[PBEsol + Landauer transport] Ru at the Σ3 (111)[1-10] symmetric tilt grain boundary (coherent twin) in fcc Cu, substituting for Cu, 3.01 solute atoms per nm² (remark: the same calculation in r2SCAN missed its lab check on pure metals' clean boundaries; the solute hardly binds there; the solute's site lies off the boundary plane; may not be converged): solute-induced increase in specific grain boundary resistance = 0.431 fΩ m², AR = 0.458 fΩ m², mean electron reflectivity = 33.8 %, area-normalised Landauer conductance, G/A = 0.7378 ×10¹⁵ S/m²
[r2SCAN] amorphous In-Ga-Zn oxide (In:Ga:Zn = 2:1:1), In atom (bonded to 6 O; to 5 O without the defect; 3.85 Å from the defect) at interstitial H (charge -1; as H on metal; nearest metals Zn at 1.6 Å, In at 1.8 Å, In at 3.2 Å, In at 3.4 Å and Ga at 3.5 Å) (remark: not checked against measurements; a learned potential made the glass; usually not the lowest form at this charge; includes a lasting rearrangement of the glass; without the cell's charged background, about 0.2 eV higher per unit of positive charge; with the core hole its sign may differ): initial-state In 1s core-level binding energy shift relative to the In average in the defect-free film = -0.32 eV, change in the atom's initial-state In 1s binding energy on introducing the defect = -0.20 eV
[transition-state theory on r2SCAN+rVV10] methyl-terminated amorphous SiO2 with residual OH (2.8 Si-CH3 and 1.4 OH per nm²), a model of SiOCH, reaction O-H* + SiCl4 → O-SiCl3* + HCl, 1.45 nm² periodic slab, gas held at 10 Pa (remark: not checked against measurements; one patch of a glass that a learned potential made; the slab may have a lower form): −kB d ln k_des/d(1/T) of the gaseous product at 250 °C = 0.17 eV, log10 of the frequency factor for desorption of the gaseous product in s⁻¹ at 250 °C = 13.7, log10(k_des/s⁻¹) of the gaseous product at 250 °C = 12.2
[r2SCAN on r2SCAN+rVV10 geometries] pristine (0001) facet of α-phase Al2O3, intact adsorbed HfCl4, coverage 0.73 × 10¹⁴ cm⁻² (remark: at best metastable, as a reacted form is lower): E_vac(with adsorbate) − E_vac(without adsorbate) = 0.52 eV
[TASK on r2SCAN+rVV10 geometries] short-circuited SrRuO3/BaTiO3/SrRuO3 (001) capacitor with a tetragonal P4mm film and RuO2-terminated electrodes, 17-cation-layer film, BaO termination, biaxial epitaxial strain of -2%, SrRuO3 (cubic perovskite) strained to the film lattice, abrupt monodomain model (remark: the same calculation in HSE06 missed its lab check; sensitive to spin; carriers spilled into the film in r2SCAN+rVV10, so barriers and fields reflect a pinned band edge, not the interface): electron Schottky barrier height with polarization pointing away from the interface = 1.53 eV, Schottky barrier for electrons ΦBn (P toward the contact) = 0.09 eV, hole Schottky barrier height with polarization pointing away from the interface = 1.13 eV, hole Schottky barrier height with polarization pointing toward the interface = 2.58 eV
[r2SCAN+rVV10] monolayer MoS2, etch step Cl2(g) → Cl (held as an anion, near the surface but with no covalent bond to it) + Cl (on 1 S) (Cl2 breaking its Cl-Cl bond), 1.40 nm² slab cell (remark: not checked against measurements; a lower path may exist): intrinsic activation energy (relative to the adsorbed reactant) = 1.34 eV, transition-state energy vs. reactants at infinite separation = 1.09 eV, reverse barrier = 0.21 eV, effective activation energy Ea,eff (largest uphill climb from any state to a later one) = 1.34 eV
[HSE06-D3(BJ)//r2SCAN+rVV10] Si(111), with one H on each top Si atom, etch step (*Si)SiBr3 + HCl(g) → *SiH + SiBr3Cl(g) (HCl breaking the last Si-Si back bond), 1.15 nm² cell (remark: r2SCAN+rVV10 missed its lab check on barriers): energy barrier from the adsorbed reactants to the transition state = 2.37 eV, relative TS energy (separated reactants = 0) = 2.12 eV, reverse barrier height measured from the adsorbed product state = 2.53 eV, largest forward energy span between any two states of the reaction profile, including desorption = 2.37 eV
[r2SCAN] hcp Ru (11-21)[1-100] symmetric tilt grain boundary containing Ti, A = 0.84 nm² per solute (remark: this method missed its lab check): energy change on moving the solute from a substitutional site in bulk Ru to the most stable segregation site = -0.43 eV
[r2SCAN+rVV10] ZrO2 (polar orthorhombic Pca2₁) doped with Pb on 6.25% of the cation sublattice and charge-balanced by vacancies on 3.12% of O sites, 0 GPa, Zr30Pb2O62 quasirandom supercell, single configuration: mean net Bader charge of Pb = 1.36 e, mean net Bader charge of Zr = 2.68 e, mean net Bader charge of O = -1.34 e
[PBEsol (partly with r2SCAN force constants) + T-matrix and Boltzmann transport] cubic BAs, In-on-B substitution, neutral charge state, defect density 1×10²⁰ cm⁻³ (remark: the same calculation in r2SCAN missed its lab check; from a small supercell, whose images affect the defect strongly): relative reduction in κph (300 K) = 89 %, increase in thermal resistivity at 300 K = 6.7 m K/kW
[r2SCAN] an extra Co atom in amorphous HfO2, charge +3, mean over cells' lowest sites (remark: this method missed its lab check; a learned potential made the glass): d_min(Co–X), X = any neighbouring atom = 1.82 Å
[r2SCAN+rVV10] clean Pd(110) surface after uptake of 1.2 Cl atoms/nm², 0.86 nm² slab cell (remark: from a provisional projection; its electronic state is in doubt; r2SCAN+rVV10's magnetism here may be an artefact): avg. ICOHP (Pd–Pd back bonds, intact), before modification, surface Pd binding 1 added Cl = -0.99 eV, ⟨ICOHP⟩ of intact Pd–Pd backbonds, after modification, surface Pd with 1 added Cl = -0.92 eV
[r2SCAN+rVV10] ZrCl4 on aminated monoclinic HfO2(001) bearing 3.8 nm⁻² bridging NH2 and 3.8 nm⁻² bridging OH, undissociated, 0.95 molecules/nm² (remark: not checked against measurements; the surface is metastable, as it has a lower form): binding energy to the surface (negative if bound) = -2.38 eV
[r2SCAN with spin–orbit coupling] Pb2BiAuTe2S3 (space group Pmmn, orthorhombic), r2SCAN-relaxed structure, a < c < b (remark: without dispersion, so weakly bound layers or chains may lie too far apart): resistivity–mean free path product for transport along a, constant-λ approximation = 54.0 ×10⁻¹⁶ Ω m², (ρ₀λ)_b, constant mean free path = 68.1 ×10⁻¹⁶ Ω m², ρλ along the c axis at constant λ = 3430 ×10⁻¹⁶ Ω m², ratio λ/⟨σ⟩ of mean free path to direction-averaged conductivity (constant λ) = 89.6 ×10⁻¹⁶ Ω m²
[PBEsol] Zn/Ge co-substituted wurtzite GaN with cation-site fractions of 8.33% Zn and 8.33% Ge, 0 GPa, Ga40Zn4Ge4N48 quasirandom supercell, single configuration (remark: not checked against measurements): open-circuit LA velocity along c, vL^D = 7.81 km s⁻¹
[ωB97M-V//ωB97X-D3(BJ)] gaseous Mo(CO)(NH3), name: ammine(carbonyl)molybdenum: weight of Mo-centered 4d orbitals in the vertical-ionization hole orbital = 60 %, weight of C-centered 2p orbitals in the vertical-ionization hole orbital = 21 %, weight of O-centered 2p orbitals in the vertical-ionization hole orbital = 16 %, root-mean-square orbital radius r_rms of the electron removed by vertical ionization = 1.6 Å